Computed values

- Ac1 La1 S4 in Cm, monoclinic: vdW-DF-cx orientationally averaged effective hole mass (harmonic average) 0.704 m_e
- TiVO4 in P21/m: LDA+U (remark: doubtful) orientationally averaged effective hole mass (harmonic average) 4.767 m_e
- K2CdGeSe4 in I-42m: r2SCAN orientationally averaged effective hole mass (harmonic average) 0.947 m_e
- Pb2 Sn2 Te5 Zn1 in Cm, monoclinic: PBEsol (remark: doubtful: a reported test of magnetic order or of stability may not show what is said of it) orientationally averaged effective hole mass (harmonic average) 0.231 m_e
- Cu1 Ga1 Se3 Zr1 in Cmcm, orthorhombic: r2SCAN (remark: doubtful) orientationally averaged effective hole mass (harmonic average) 0.306 m_e
- Ba8SbAs3H4 in I4mm: HSE06 orientationally averaged effective hole mass (harmonic average) 0.423 m_e, energy relative to the composition-weighted average of Ba2SbH and Ba2AsH in their P4/nmm forms 6.011 meV per atom
- As2 Ga4 N1 Sb1 in Fmm2, orthorhombic: r2SCAN orientationally averaged effective hole mass (harmonic average) 0.146 m_e
- Nb3 O10 V1 in Pm, monoclinic: r2SCAN+D3(BJ) (remark: doubtful) orientationally averaged effective hole mass (harmonic average) 2.997 m_e
- K2PbSSe in P21/m: r2SCAN orientationally averaged effective hole mass (harmonic average) 0.888 m_e
- Lu4 O4 S3 in Amm2, orthorhombic: r2SCAN orientationally averaged effective hole mass (harmonic average) 0.785 m_e
- Ca1 O6 Pd1 Se1 in P312, trigonal: r2SCAN (remark: doubtful) orientationally averaged effective hole mass (harmonic average) 4.094 m_e
- As2 Se1 Te2 in R-3m, rhombohedral: PBEsol+D3(BJ) orientationally averaged effective hole mass (harmonic average) 0.247 m_e, arithmetic mean of the Voigt and Reuss shear moduli 38.60 GPa, Young's modulus (Voigt–Reuss–Hill average) 96.06 GPa, elastic constant C11 123.8 GPa, elastic constant C12 30.45 GPa
- Cl6 Cs1 In1 V1 in P312, trigonal: r2SCAN+rVV10 (remark: not the ground state; doubtful) orientationally averaged effective hole mass (harmonic average) 6.982 m_e
- Ga2 Rb2 S1 Se3 in P1, triclinic: HSE06 orientationally averaged effective hole mass (harmonic average) 2.328 m_e
- As2 H3 K3 Na3 P1 in R3, rhombohedral: PBEsol orientationally averaged effective hole mass (harmonic average) 0.915 m_e, arithmetic mean of the Voigt and Reuss shear moduli 8.85 GPa, Young's modulus (Voigt–Reuss–Hill average) 22.76 GPa, maximum phonon frequency at Γ (simulation cell) 2126 cm⁻¹, energy relative to the composition-weighted average of KNaPH and KNaAsH in their P3m1 forms 0.680 meV per atom, Hill-averaged Poisson ratio 0.285
- Ca1 Cu3 S4 Y1 in P-43m, cubic: PBEsol (remark: doubtful) orientationally averaged effective hole mass (harmonic average) 0.975 m_e